DFT results

crystal  symmetry  experimental value  method  result
β-DyAl$_{3}$  R$\bar{3}$m  DyAl3 (phase not stated): density 5.267 g/cm³ (X-ray density)  r2SCAN meta-GGA  D$_{calc}$ 5.31 g/cc; signed distance to the hull of all other phases (positive above) 8 meV/atom; density of states at the Fermi level 0.27 per eV per atom
RbNaO  P4/nmm  -  r2SCAN meta-GGA  D$_{calc}$ 3.88 g/cc; signed distance to the hull of all other phases (positive above) -6 meV/atom; E$_{coh}$ per atom 2.77 eV atom⁻¹
FeCo$_{3}$Ge  R3m  -  r2SCAN meta-GGA  D$_{calc}$ 8.82 g/cc; signed distance to the hull of all other phases (positive above) 80 meV/atom; E$_{coh}$ per atom 4.63 eV atom⁻¹; density of states at the Fermi level 0.55 per eV per atom
Mg$_{2}$FeO$_{2}$(BO$_{3}$)  Pbam  density 3.8 g/cm³ (ludwigite, specific gravity)  r2SCAN+U  D$_{calc}$ 3.78 g/cc; signed distance to the hull of all other phases (positive above) -4 meV/atom
K$_{2}$CN$_{2}$ (potassium cyanamide)  C2/m  -  r2SCAN+rVV10  D$_{calc}$ 2.24 g/cc; signed distance to the hull of all other phases (positive above) -167 meV/atom; E$_{coh}$ per atom 4.46 eV atom⁻¹
ThPd$_{3}$  Pm$\bar{3}$m  -  r2SCAN meta-GGA  D$_{calc}$ 12.36 g/cc; signed distance to the hull of all other phases (positive above) 42 meV/atom; E$_{coh}$ per atom 5.46 eV atom⁻¹; density of states at the Fermi level 0.38 per eV per atom
MgPt3Ga2  P63/mmc  -  r2SCAN meta-GGA  D$_{calc}$ 13.22 g/cc; signed distance to the hull of all other phases (positive above) 1 meV/atom; E$_{coh}$ per atom 4.85 eV atom⁻¹; density of states at the Fermi level 0.24 per eV per atom
MgS (magnesium sulfide)  F$\bar{4}$3m  MgS (Fm-3m): density 2.68 g/cm³ (pycnometry), cohesive energy 739 kJ/mol, or 3.83 eV per atom (heats of formation)  r2SCAN meta-GGA  D$_{calc}$ 2.06 g/cc; signed distance to the hull of all other phases (positive above) 31 meV/atom; E$_{coh}$ per atom 3.98 eV atom⁻¹
Zr3RhO  Cmcm  -  r2SCAN meta-GGA  D$_{calc}$ 7.76 g/cc; E$_{coh}$ per atom 6.62 eV atom⁻¹; density of states at the Fermi level 0.464 per eV per atom
BaSrAlSbO$_{6}$  F$\bar{4}$3m  -  r2SCAN meta-GGA  D$_{calc}$ 6.39 g/cc; signed distance to the hull of all other phases (positive above) 29 meV/atom; E$_{coh}$ per atom 5.44 eV atom⁻¹
RaCaFe$_{4}$O$_{7}$  Cc  -  r2SCAN+U  D$_{calc}$ 5.38 g/cc; signed distance to the hull of all other phases (positive above) 17 meV/atom
SrCaO$_{2}$  P4/mmm  -  r2SCAN meta-GGA  D$_{calc}$ 4.25 g/cc; signed distance to the hull of all other phases (positive above) 54 meV/atom; E$_{coh}$ per atom 5.43 eV atom⁻¹
ScF3  Pm-3m  density 2.5 g/cm³, cohesive energy 5.86 eV per atom (heats of formation)  r2SCAN+rVV10  D$_{calc}$ 2.60 g/cc; signed distance to the hull of all other phases (positive above) 9 meV/atom; E$_{coh}$ per atom 5.99 eV atom⁻¹
CaLaGe2  Amm2  -  r2SCAN meta-GGA  D$_{calc}$ 5.21 g/cc; signed distance to the hull of all other phases (positive above) 44 meV/atom; E$_{coh}$ per atom 4.27 eV atom⁻¹; density of states at the Fermi level 0.65 per eV per atom
DyWB$_{4}$  Pbam  -  r2SCAN meta-GGA  D$_{calc}$ 10.21 g/cc; signed distance to the hull of all other phases (positive above) -46 meV/atom
Y$_{2}$CoSe  Cmcm  -  r2SCAN meta-GGA  D$_{calc}$ 5.75 g/cc; signed distance to the hull of all other phases (positive above) 27 meV/atom; E$_{coh}$ per atom 4.94 eV atom⁻¹; density of states at the Fermi level 0.40 per eV per atom
Ag$_{2}$ZnMnO$_{4}$  P2/m  -  r2SCAN+U  D$_{calc}$ 6.90 g/cc; signed distance to the hull of all other phases (positive above) -20 meV/atom
NH4FePO4·H2O  Pc  NH4FePO4(H2O) (orthorhombic, Pmn21): density 2.57 g/cm³  r2SCAN+U+rVV10  D$_{calc}$ 2.63 g/cc; signed distance to the hull of all other phases (positive above) -8 meV/atom
MoRu  Cmmm  -  r2SCAN meta-GGA  D$_{calc}$ 11.19 g/cc; signed distance to the hull of all other phases (positive above) 47 meV/atom; E$_{coh}$ per atom 5.95 eV atom⁻¹; density of states at the Fermi level 0.47 per eV per atom
LiCaH3  R-3c  -  r2SCAN meta-GGA  D$_{calc}$ 1.71 g/cc; signed distance to the hull of all other phases (positive above) 24 meV/atom; E$_{coh}$ per atom 2.70 eV atom⁻¹
GeSb$_{4}$Po$_{7}$  P$\bar{3}$m1  -  r2SCAN+rVV10  D$_{calc}$ 8.36 g/cc; E$_{coh}$ per atom 2.71 eV atom⁻¹; density of states at the Fermi level 0.01 per eV per atom
KNaCl$_{2}$  R$\bar{3}$m  Na0.5K0.5Cl (alloy, Fm-3m): density 2.0538 g/cm³ (X-ray density from lattice constant)  r2SCAN+rVV10  D$_{calc}$ 2.15 g/cc; signed distance to the hull of all other phases (positive above) 18 meV/atom; E$_{coh}$ per atom 3.37 eV atom⁻¹
Nb$_{2}$VC$_{2}$  R$\bar{3}$m  -  r2SCAN meta-GGA  D$_{calc}$ 7.21 g/cc; signed distance to the hull of all other phases (positive above) 89 meV/atom; E$_{coh}$ per atom 7.11 eV atom⁻¹; density of states at the Fermi level 0.38 per eV per atom
Nb2CuSi2  Immm  -  r2SCAN+rVV10  D$_{calc}$ 7.04 g/cc; signed distance to the hull of all other phases (positive above) 25 meV/atom; E$_{coh}$ per atom 6.03 eV atom⁻¹; density of states at the Fermi level 0.42 per eV per atom
BaV4O9  P4/n  -  r2SCAN+U  D$_{calc}$ 3.91 g/cc; signed distance to the hull of all other phases (positive above) 32 meV/atom
HfMn$_{3}$  P3m1  -  r2SCAN meta-GGA  D$_{calc}$ 9.16 g/cc; signed distance to the hull of all other phases (positive above) 36 meV/atom; E$_{coh}$ per atom 4.12 eV atom⁻¹; density of states at the Fermi level 0.57 per eV per atom
ZrCrAs$_{2}$  P$\bar{3}$m1  -  r2SCAN meta-GGA  D$_{calc}$ 6.48 g/cc; signed distance to the hull of all other phases (positive above) 15 meV/atom; E$_{coh}$ per atom 4.58 eV atom⁻¹; density of states at the Fermi level 0.38 per eV per atom
W2Si  I4/mcm  -  r2SCAN meta-GGA  D$_{calc}$ 15.20 g/cc; E$_{coh}$ per atom 7.00 eV atom⁻¹; density of states at the Fermi level 0.537 per eV per atom
Ba$_{2}$ZnSe$_{3}$  Pnma  -  r2SCAN meta-GGA  D$_{calc}$ 5.31 g/cc; signed distance to the hull of all other phases (positive above) -5 meV/atom; E$_{coh}$ per atom 4.07 eV atom⁻¹
Y$_{4}$AuGa$_{12}$  Im$\bar{3}$m  -  r2SCAN meta-GGA  D$_{calc}$ 7.19 g/cc; signed distance to the hull of all other phases (positive above) 10 meV/atom; E$_{coh}$ per atom 3.76 eV atom⁻¹; density of states at the Fermi level 0.30 per eV per atom
Cs2SiO2(OH)2  C2/c  -  r2SCAN meta-GGA  D$_{calc}$ 3.99 g/cc; signed distance to the hull of all other phases (positive above) 4 meV/atom; E$_{coh}$ per atom 4.50 eV atom⁻¹
Al$_{11}$O$_{15}$N  P1  -  r2SCAN meta-GGA  D$_{calc}$ 3.69 g/cc; signed distance to the hull of all other phases (positive above) 53 meV/atom; E$_{coh}$ per atom 6.35 eV atom⁻¹